DFT results

Compound  Symmetry  Method  Remark  Longitudinal speed of sound in a polycrystal [km/s]  Transverse speed of sound in a polycrystal [km/s]  Elastic Debye temperature [K]
CaRuZn  Imma, #74  GGA-PBEsol  -  5.039  2.677  342.7
HfZr3Zn2N2  Cm  GGA-PBEsol  -  5.023  2.542  339.9
CdZn₃Te₂Se₂  Pmm2, #25  GGA-PBEsol  -  3.837  1.984  222.0
HgMg₃Te₃Se  Pm, #6  GGA-PBEsol  -  3.417  1.627  171.8
LuSc₃Hf₂C₄  C2, #5  GGA-PBEsol  -  5.863  3.552  471.1
Pd₃RuSi₈  Pm3̄m, #221  SevenNet-0 (machine-learned potential)  -  5.056  1.362  183.6
Ta3Pt  Pm-3n  HISS  -  4.879  2.691  346.6
L12 TiNi3  Pm-3m  MEAM (force field)  -  5.781  3.067  450.5
CaYGaSi  Amm2, #38  GGA-PBEsol  -  5.551  3.341  387.1
LaPt₄Pd  F4̄3m, #216  PET-MAD-S 1.6 (machine-learned potential)  -  3.853  1.759  223.8
ZnCd₂HgS₃Se  Pm, #6  GGA-PBEsol  -  3.877  1.820  210.9
Ba₅SrZn₂  I4/mmm, #139  HSE06  -  2.533  1.524  136.8
cubic perovskite CaNbO3  Pm-3m  MACE-MPA-0 (machine-learned potential)  -  7.824  3.801  538.4
CaVSb2  R3m  GGA-PBEsol  doubtful: it relaxed to a cell whose proportions differ from the given one's by over 8%  3.730  1.623  186.8
In₂GaAlSbAs₂P  Cm, #8  SevenNet-l3i5 (machine-learned potential)  -  4.230  2.289  252.1
Mg₄Se₇O  R3, #146  r²SCAN  -  4.458  2.361  285.1
Co5Al3  Im-3m  EAM (force field)  -  5.969  2.777  401.1
HfNb₂Mo₃  Cmmm, #65  GGA-PBEsol  -  5.258  2.515  329.3
Sr₂TlInCl₂Br₄  Pm, #6  GGA-PBEsol  -  2.207  1.180  122.4
Ni₆Zn₂C  Fm3̄m, #225  PET-OMat-S (machine-learned potential)  -  5.773  3.015  454.3
Mg2CdSc6Zn3  Cmmm  GGA-PBEsol  -  5.134  2.854  348.7
MgBeGe₂As₂P₂  C2, #5  r²SCAN  -  5.811  3.345  401.5
TaNi4Cu  F-43m  MACE-MPA-0 (machine-learned potential)  -  5.770  3.074  444.2
Y₆ZnHg₃In₂  I4mm, #107  GGA-PBEsol  -  3.594  1.779  204.6